Calculated properties

TiIrCu4 in F-43m was studied in DFT-PBEsol, where its calculated band gap equals 0.00 eV.
ZnCd4SSe4 in Imm2 (shear strain of +1.5% between the [100] and [010] directions) was studied in DD-RSH-CAM, where its calculated band gap equals 1.75 eV.